First-principles data

Compound  System  Method  Remark  E_b = E_slab + E_atom − E_slab+atom [eV]
lone ruthenium adatom on monolayer WS2  unreacted on the surface  PBEsol  the same calculation in r2SCAN+rVV10 missed its lab check  3.46
single Pt adatom on the Cu(111) surface  unreacted on the surface  RPBE  the same calculation in r2SCAN+rVV10 missed its lab check  3.83
lone Co adatom on TiN(111) with a complete NH adlayer where the next N atoms would sit  unreacted on the surface  RPBE  the same calculation in r2SCAN+rVV10 missed its lab check; an idealized termination  2.39
lone molybdenum adatom on monolayer MoSe2  unreacted on the surface  r2SCAN+rVV10  this method missed its lab check  0.97
lone Ir ad-atom directly on NiAl(110), with no layer in between  unreacted on the surface  RPBE  the same calculation in r2SCAN+rVV10 missed its lab check  4.95
a single Ru adatom on W(110)  unreacted with the surface  PBEsol  the same calculation in r2SCAN+rVV10 missed its lab check  7.53
single Ni adatom on a free monolayer of MoS2, with one top S in 16 missing  unreacted on the surface  PBEsol  the same calculation in r2SCAN+rVV10 missed its lab check  4.87
single Ir adatom on monolayer h-BN  unreacted on the surface  rev-vdW-DF2  the same calculation in r2SCAN+rVV10 missed its lab check  1.01